DFT results

- Si(100)-2×1 surface saturated with H–Si–Si–OH dimers, all oriented the same way within a row, O atom (in C4H8O; bonded to C, and to Si of the surface) of reacted butanal (inserted into a surface Si-Si bond), coverage 0.85 per nm²: PBEsol ΔSCF on r²SCAN+rVV10 geometries (remark: not checked against measurements; other products may be lower) core-level O 1s binding-energy shift (relative to O bonded to C in gaseous butanal) -2.15 eV
- uncovered monoclinic ZrO2 (-111), ligand transfer O* + SOCl2 → O-SOCl* + Cl*, which hands Cl to a top Zr atom (originally bonded to 6 O), 1.33 nm² cell: r²SCAN+rVV10 change in zero-point energy from the adsorbed state to the transition state 0.00 eV, zero-point energy correction to the transition-state energy, relative to the separated reactants 0.03 eV, zero-point correction to the adsorption energy before reaction 0.03 eV
- MoOCl4* → MoCl4* + O* on Mo(110) already carrying 8.0 × 10¹⁴ Cl adatoms/cm², 1.12 nm² cell: r²SCAN+rVV10//rev-vdW-DF2 (remark: the same calculation in rev-vdW-DF2 missed its lab check on clean surfaces' barriers; the layer rearranges into a higher form than its reference, and a lower one may exist; any barrier to entering the layer is left out) transition-state energy relative to the gas-phase reactant -1.61 eV
- bare Ag(111), reaction SiMe3(NMe2) → SiMe3* + NMe2* (dissociative adsorption), 1.15 nm² cell: r²SCAN+rVV10 transition-state interatomic distance of the Si–N bond broken in the reaction 2.68 Å, minimum possible magnitude of the imaginary frequency at the saddle point 129 cm-1
- hydroxyl-terminated monoclinic HfO2(-111) with 2.3 terminal and 2.3 bridged OH per nm², gain peak (mostly the O-H stretch of weakly hydrogen-bonded OH bonded to Hf; the lower in wavenumber of 2 such) in the infrared difference spectrum (after less before, reacting groups only, field normal to the surface, 20 cm-1 line width) of the step O-H* + HfI4 → O-HfI3* + HI, 1.3 nm² cell: r²SCAN+rVV10 (remark: such values missed their lab check in r2SCAN+rVV10; the product may have lower forms) harm. freq. 3687 cm-1
- amorphous Al2O3 bearing 7.2 fluorine atoms per square nanometer, surface O atom (bonded to 3 Al; 3.7 Å below the adsorbate-free surface's top heavy atom) beside intact adsorbed AlMe3, coverage 0.90 per nm²: HSE06 ΔSCF on r²SCAN+rVV10 geometries (remark: its lab check passed, but had no case like this; one small patch, and a learned potential made the glass; the surface is metastable, as it has a lower form; partly dissociated, with a bond stretched by over 18%; at best metastable, as a reacted form is lower; a bond of the surface opens) O 1s BE (vs. E_vac of the adsorbate-free surface, one-point calibration to experiment) 537.47 eV, O 1s core-level shift with respect to the substrate line -0.25 eV
- clean (110)-oriented RuAl surface, surface Ru atom (bonded to H, 6 Al and 4 Ru; level with the adsorbate-free surface's top heavy atom; one of 2 alike) beside reacted PH3 (split into HP (on Ru) and 2 × H (on Ru)), coverage 1.00 per nm²: r²SCAN on r²SCAN+rVV10 geometries (remark: other products may be lower) atoms-in-molecules (AIM) charge on Ru in the ground state -1.64 e, net Bader charge of the core-ionized ruthenium atom, core-hole charge included -1.50 e
- a-InGaZnO4 (low density, 5.24 g/cc), O atom (bonded to 2 In and 1 Zn; 3.10 Å from the defect) at interstitial H (charge +1; as a hydroxyl; nearest metals Zn at 2.6 Å, Zn at 2.6 Å, In at 2.8 Å, In at 2.9 Å and Ga at 3.2 Å): r2SCAN (remark: such values missed their lab check; a learned potential made the glass) ¹⁷O quadrupole coupling C_Q (eQV_zz/h) 5.51 MHz, quadrupolar asymmetry 0.74
- gas-phase DEA channel SnH2(NH2)2 + e⁻ → SnH2(NH2)⁻ + NH2: CCSD(T)//ωB97X-D3(BJ) (remark: not checked against measurements) thermochemical threshold at 0 K 1.36 eV
- Ir(111) (clean surface), Si atom (in C6H14NSi; bonded to N, and to 3 Ir of the surface) of reacted SiH3(NiPr2) (split into C6H14NSi (on Ir) and 3 × H (on Ir)), coverage 0.98 per nm²: r²SCAN+rVV10 (remark: other products may be lower) Si–N bond length 1.68 Å, closest Si–Ir contact distance to the surface 2.29 Å, longest Si–Ir bond length to the surface 2.35 Å, height above the topmost non-hydrogen atom of the adsorbate-free surface 1.8 Å
- gaseous HfCl(NMe2)3, name: chlorotris(dimethylamido)hafnium: ωB97M-V without VV10//ωB97X-D3(BJ) dipole moment μ 2.95 D
- amorphous Ga2O3: DD-PBE0 (remark: a learned potential made the glass; larger cells give narrower gaps) theoretical band gap including tail states 4.87 eV
- rubidium–barium neutral-atom pair in isolation, lowest electronic state found, relative to the separate atoms: scalar-relativistic CCSD(T) (remark: not checked against measurements) potential energy of interaction with the atoms 0.4 Å apart 5525.4 eV, potential energy of interaction with the atoms 0.45 Å apart 3942.7 eV, potential energy of interaction with the atoms 0.6 Å apart 1706.8 eV, potential energy of interaction with the atoms 0.7 Å apart 1015.9 eV, potential energy of interaction with the atoms 0.8 Å apart 621.4 eV, potential energy of interaction with the atoms 0.9 Å apart 403.3 eV
- NO on the rutile TiO2 (110) surface, bare, coverage 0.87 per nm², intact: HSE06-D3//r²SCAN+rVV10 (remark: not checked against measurements; depends on the slab's thickness) binding energy to the surface (negative if bound) -0.47 eV
- isolated MgO(100) slab of 8 cation planes built from the B1 (Fm-3m) phase, 2×2 cell, with 2 NH3 taken up on each face per 35 Å² cell: r²SCAN+rVV10 (remark: not checked against measurements; sensitive to the arrangement of H; the k-mesh can miss a band edge) VBM depth below the mean vacuum level of the two faces 3.58 eV, E_vac − E_CBM averaged over both faces 0.65 eV, theoretical energy band gap (counting any surface states) 2.92 eV
- first transition state in the aqueous cleavage of the Si-H bond of Si(OSiH3)(SiH3)2-H (a cluster model of silicon's native oxide) by HF, 3 further explicit waters, etchant at 1 mol/L, associative path; at this point: Si-F forms and 2 H transfers: B3LYP-D4/C-PCM Si–H distance to the leaving group 1.480 Å, imaginary frequency (absolute value) 505 cm-1, r(Si–F, forming) 2.025 Å, ∠(incoming group···central atom–leaving group) 82 degrees